First-principles data

V4GaC2 [Cmcm] by r2SCAN meta-GGA => shear modulus 118 GPa, Young's modulus 301 GPa
triclinic Ni1 O28 P7 Zr4 [P1, triclinic] by r2SCAN meta-GGA (remark: the magnetic order is undecided) => net magnetic moment 0.1 μB per atom
orthorhombic B2 C6 Ca1 [Fmm2, orthorhombic] by the study of doping limits (r2SCAN+rVV10, against HSE06's band edges) => n-type doping limit below the conduction-band bottom -0.58 eV, p-type doping limit above the valence-band top 0.50 eV
thortveitite (scandium pyrosilicate) by HSE06 hybrid DFT => net magnetic moment 0.0 μB per atom
orthorhombic cesium barium niobium oxide (Cs2BaNb2O7) [Fmm2, orthorhombic] by r2SCAN meta-GGA => volume 17 Å³ per atom
Hf4O [Cmce], (011) surface by r2SCAN meta-GGA => work function 3.6 eV
orthorhombic iron diboride [Pnma, orthorhombic] by r2SCAN+rVV10 => bulk modulus 331 GPa
LiNiVO4 [P4122] by r2SCAN+U => calculated band gap 2.7 eV